Simulation summary

Ca2Au3Ga in Pmm2 by PET-OMat-S (machine-learned potential) → bulk modulus 55 GPa